formula, symmetry, theory, result, measured
CoFe2V, "Fm-3m, cubic", r2SCAN meta-GGA, magnetic moment per atom 1.41 μB/atom, -
La8SnBi5, I-4, r2SCAN+rVV10, compression modulus 53 GPa, -
Cu4Hf3, "I4/mmm, tetragonal", r2SCAN meta-GGA, reflectance at 450 nm 54 %; reflectance at 550 nm 51 %; reflectance at 633 nm 52 %; reflectance at 650 nm 52 %, -
MnAlGe, Cm, r2SCAN meta-GGA, magnetic moment per atom 0.00 μB/atom, "MnAlGe (Cu2Sb type, P4/nmm): saturation moment per atom 0.567 μB"
In5Pd3Ca2, "Cmc2_1, orthorhombic", r2SCAN meta-GGA, nearest-neighbour Pd–In distance 2.72 angstrom; nearest-neighbour Ca–Pd distance 2.89 angstrom, -
ScBiRa2O6, "Fm-3m, cubic", r2SCAN meta-GGA, nearest-neighbour Bi–O distance 2.12 angstrom; nearest-neighbour Sc–O distance 2.12 angstrom; nearest-neighbour Ra–O distance 3.00 angstrom, -
C20H13I, "R-3, rhombohedral", r2SCAN+rVV10, energy above the convex hull 177 meV atom⁻¹; E_coh 5.42 eV/atom; density 1.83 g/cc; E_form (SOC) 0.054 eV/atom, -
Au2Cu3La, "P6/mmm, hexagonal", r2SCAN meta-GGA, second-order elastic constant C11 162 GPa; second-order elastic constant C12 90.9 GPa; second-order elastic constant C13 89.2 GPa; second-order elastic constant C33 184 GPa; second-order elastic constant C44 30.4 GPa, -
ZnPd3Ni, "C2/m, monoclinic", r2SCAN meta-GGA, mean Bader basin volume V_Bader of Ni 10.9 Å³; mean Bader basin volume V_Bader of Zn 11.0 Å³, -
pyrochlore Y2Ge2O7, "Fd-3m, cubic", r2SCAN meta-GGA, "K/G 1.74; compressional wave velocity 8.02 km s⁻¹; transverse wave speed cT 4.57 km s⁻¹; mean sound velocity vm 5.08 km s⁻¹; Debye temperature 679 K; κph,min 1.9 W/m-K", -
PbNa4F6, "Cmcm, orthorhombic", r2SCAN shifted to the HSE06 gap with spin–orbit coupling, long-wavelength index of refraction 1.54; high-frequency relative permittivity 2.38; real refractive index (589 nm) 1.56; zero-frequency electronic birefringence Δn(0) 0.031; birefringence at 589 nm 0.033; Abbe number Vd 37, -
Ag2ZrHfGe4, "P4mm, tetragonal", r2SCAN meta-GGA, Ge 4s electron count per atom (filled states) 1.4; Ge 4s-band center vs. EF (occupied states) -8.47 eV; Ge 4p electron count per atom (filled states) 2.8; Ge 4p-band center vs. EF (occupied states) -3.00 eV, -